Hf3In (Pm-3n), at 6 GPa / HSE / electronic density of states near the Fermi level (within about 0.2 eV): 0.641 states/eV per atom
NaRb₂AsCl₆ (Fm3̄m, no. 225) / GGA-PBEsol / median optical transition energy E_med: 7.200 eV
ordered Ge₀.₅Si₀.₅O₂ (I4₁md, no. 109) / r²SCAN (remark: without LO-TO splitting) / ω_max(Γ): 914 cm⁻¹
AlGa₃InSb₅ (R3m, no. 160), (0001)-plane biaxial strain: +1% / r2SCAN+SOC / computed band-gap energy: 0.0 eV
Cu₃V (I4/mmm, no. 139) / WC / electronic density of states near the Fermi level (within about 0.4 eV): 0.653 states/eV per atom
RbAgGaF6 (C2) / PET-MAD-S 1.6 (machine-learned potential) / GH: 9.87 GPa / Young's modulus E in the Hill approximation: 26.77 GPa / isotropic Poisson ratio (VRH): 0.356 / longitudinal sound velocity vl (polycrystalline): 3.369 km s⁻¹ / vt (polycrystal): 1.592 km s⁻¹ / Debye temperature (elastic): 204.0 K
Au2InAlS2Se2 (C2) / HSE / computed band-gap energy: 2.4 eV
BaCaCu4Si4N2 (Cmmm) / LDA (remark: doubtful: it includes the strain energy of another functional's geometry) / formation enthalpy: -0.6 eV atom⁻¹